Computed values

With r2SCAN+rVV10 with HSE06 band edges, we obtain for an I-42d copper aluminum disulfide (103)/I-42d copper gallium sulfide (103) junction, fit 4 (remark: not checked against measurements) a VBO (CuAlS2 − CuGaS2) of -0.30 eV and a CBO (CuAlS2 − CuGaS2) of 0.65 eV.
Calculations on a Fd-3m germanium(110)/P-4m2 AlInP2(112) [zincblende (110)] junction, fit 2 with r2SCAN+rVV10 with dielectric-dependent hybrid r2SCAN band edges (remark: not checked against measurements) yield a VBO (Ge − AlInP2) of 1.33 eV and a CBO (Ge − AlInP2) of -0.43 eV.
Calculations on F-43m CdSe(100) on F-43m CdS(100), fit 2 with r2SCAN+rVV10 yield a VBO (CdSe − CdS) of 0.49 eV.
With r2SCAN+rVV10 with HSE06 band edges, we obtain for a R3m germanium telluride (11-20)/P42/mnm magnesium fluoride (110) junction a VBO (GeTe − MgF2) of 6.39 eV and a CBO (GeTe − MgF2) of -2.54 eV.